{"formula": "gaseous SiCl2(NH3)", "case": "name: amminedichlorosilicon", "xc": "ωB97M-V without VV10//ωB97X-D3(BJ)", "remark": "not checked against measurements", "isotropic static electronic polarizability [Å^3]": 11.1}
{"formula": "gaseous Y(SMe)3", "case": "name: tris(methanethiolato)yttrium", "xc": "ωB97M-V without VV10//ωB97X-D3(BJ)", "remark": "not checked against measurements", "isotropic static electronic polarizability [Å^3]": 21.9}
{"formula": "gaseous LuI2", "case": "name: lutetium diiodide", "xc": "ωB97M-V without VV10//ωB97X-D3(BJ)", "remark": "not checked against measurements", "isotropic static electronic polarizability [Å^3]": 19.8}
{"formula": "gaseous TaO(OH)2", "case": "name: dihydroxooxotantalum", "xc": "ωB97M-V without VV10//ωB97X-D3(BJ)", "remark": "not checked against measurements", "isotropic static electronic polarizability [Å^3]": 8.01}
{"formula": "gaseous MoCp2Me2", "case": "name: bis(cyclopentadienyl)dimethylmolybdenum", "xc": "ωB97M-V without VV10//ωB97X-D3(BJ)", "remark": "not checked against measurements", "isotropic static electronic polarizability [Å^3]": 24.6}
{"formula": "gaseous As(NMe2)3", "case": "name: tris(dimethylamino)arsine", "xc": "ωB97M-V without VV10//ωB97X-D3(BJ)", "remark": "not checked against measurements", "isotropic static electronic polarizability [Å^3]": 20.1}
{"formula": "gaseous Ni(NH3)", "case": "name: amminenickel", "xc": "ωB97M-V without VV10//ωB97X-D3(BJ)", "remark": "not checked against measurements; a ground state's spin is unsure; spin-contaminated", "isotropic static electronic polarizability [Å^3]": 14.4}
{"formula": "gaseous Ni(PH3)", "case": "name: (phosphine)nickel", "xc": "ωB97M-V without VV10//ωB97X-D3(BJ)", "remark": "not checked against measurements", "isotropic static electronic polarizability [Å^3]": 9.97}
{"formula": "gaseous SnEtCl2", "case": "name: dichloro(ethyl)tin", "xc": "ωB97M-V without VV10//ωB97X-D3(BJ)", "remark": "not checked against measurements", "isotropic static electronic polarizability [Å^3]": 14.6}
{"formula": "gaseous LaCl3", "case": "name: lanthanum trichloride", "xc": "ωB97M-V without VV10//ωB97X-D3(BJ)", "remark": "not checked against measurements", "isotropic static electronic polarizability [Å^3]": 12.9}
{"formula": "gaseous Li(OAc)", "case": "name: (acetato)lithium", "xc": "ωB97M-V without VV10//ωB97X-D3(BJ)", "remark": "not checked against measurements", "isotropic static electronic polarizability [Å^3]": 5.72}
{"formula": "gaseous MoCl(PMe3)2", "case": "name: chlorobis(trimethylphosphine)molybdenum", "xc": "ωB97M-V without VV10//ωB97X-D3(BJ)", "remark": "not checked against measurements", "isotropic static electronic polarizability [Å^3]": 29.3}
{"formula": "gaseous Al(SH)3", "case": "name: tris(sulfanyl)aluminium", "xc": "ωB97M-V without VV10//ωB97X-D3(BJ)", "remark": "not checked against measurements", "isotropic static electronic polarizability [Å^3]": 13.4}
{"formula": "gaseous InH2(OSiMe3)", "case": "name: dihydrido(trimethylsiloxo)indium", "xc": "ωB97M-V without VV10//ωB97X-D3(BJ)", "remark": "not checked against measurements", "isotropic static electronic polarizability [Å^3]": 15.1}
{"formula": "gaseous Zn(NHMe)", "case": "name: (methylamido)zinc", "xc": "ωB97M-V without VV10//ωB97X-D3(BJ)", "remark": "not checked against measurements", "isotropic static electronic polarizability [Å^3]": 9.22}
{"formula": "gaseous RuCp(CO)2", "case": "name: dicarbonyl(cyclopentadienyl)ruthenium", "xc": "ωB97M-V without VV10//ωB97X-D3(BJ)", "remark": "not checked against measurements", "isotropic static electronic polarizability [Å^3]": 17.5}
{"formula": "gaseous GaCl(NMe3)", "case": "name: chloro(trimethylamine)gallium", "xc": "ωB97M-V without VV10//ωB97X-D3(BJ)", "remark": "not checked against measurements", "isotropic static electronic polarizability [Å^3]": 15.0}
{"formula": "gaseous BiS", "case": "name: bismuth monosulfide", "xc": "ωB97M-V without VV10//ωB97X-D3(BJ)", "remark": "not checked against measurements", "isotropic static electronic polarizability [Å^3]": 10.3}
{"formula": "gaseous SiMe2(OH)", "case": "name: hydroxodimethylsilicon", "xc": "ωB97M-V without VV10//ωB97X-D3(BJ)", "remark": "not checked against measurements", "isotropic static electronic polarizability [Å^3]": 9.41}
{"formula": "gaseous RuH(PF3)2", "case": "name: hydridobis(trifluorophosphine)ruthenium", "xc": "ωB97M-V without VV10//ωB97X-D3(BJ)", "remark": "not checked against measurements", "isotropic static electronic polarizability [Å^3]": 12.8}
{"formula": "gaseous AsHBr", "case": "name: bromohydridoarsenic", "xc": "ωB97M-V without VV10//ωB97X-D3(BJ)", "remark": "not checked against measurements", "isotropic static electronic polarizability [Å^3]": 8.19}
{"formula": "gaseous BMe2(OH2)", "case": "name: aquadimethylboron", "xc": "ωB97M-V without VV10//ωB97X-D3(BJ)", "remark": "not checked against measurements", "isotropic static electronic polarizability [Å^3]": 10.0}
{"formula": "gaseous ZrCp(NMe2)", "case": "name: (cyclopentadienyl)(dimethylamido)zirconium", "xc": "ωB97M-V without VV10//ωB97X-D3(BJ)", "remark": "not checked against measurements", "isotropic static electronic polarizability [Å^3]": 23.3}
{"formula": "gaseous SeH(OMe)", "case": "name: hydrido(methoxo)selenium", "xc": "ωB97M-V without VV10//ωB97X-D3(BJ)", "remark": "not checked against measurements", "isotropic static electronic polarizability [Å^3]": 7.09}